Simulation summary

optB88-vdW run on monoclinic Al2In4N5As in Cm, neutral indium-on-aluminum antisite defect (3-fold site), cell size N_atoms = 36 finished: DOS within ~0.4 eV of EF = 0.074 states/eV per atom
r2SCAN run on trigonal TaSi2 in P3_212, beryllium-on-silicon substitution, 1 of 18 replaced finished: energy of substitution = 0.4 eV